Calculated properties

- Ag1 Ru7 [Fmm2]: DFT-PBEsol volume per atom 13.7 Å³ per atom